At the transition-state theory on ωB97M-V//r²SCAN+rVV10 level, the reaction [C6H4FN]H* + Hf(NMe2)4 → [C6H4FN]Hf(NMe2)3* + HNMe2 (Hf(NMe2)4 = tetrakis(dimethylamido)hafnium) at a full inhibitor layer of FC6H4NH2 (bound by FC6H4NH2 + OH* → C6H5NF* + H2O; 3.3 per nm²), less one molecule per cell, on amorphous HfO₂ surface bearing 6.7 OH groups per nm² (surface cell area 1.19 nm², p = 10 Pa) (remark: not checked against measurements; one patch of a glass that a learned potential made; other bonds change too; with estimated vibrations) shows a log10 of the net rate per site in s⁻¹, ignoring competing reactions (150 °C) of -2.8, a log10 of the net rate per site in s⁻¹, ignoring competing reactions (250 °C) of -3.3 and a log10 of the net rate per site in s⁻¹, ignoring competing reactions (350 °C) of -3.7.